Calculations on Ga2S2Te (space group R3m, rhombohedral) (keeping the Sb2S2Te lattice) with optB86b-vdW yield a density of states N(E) averaged over approximately EF ± 0.2 eV of 0.374 states/eV per atom.